compound, symmetry, method, mean distance from the Sc site to its 6 nearest neighbours [Å]
Bi2ScAlO6, "C2/m, #12", DFT (PBEsol), 2.027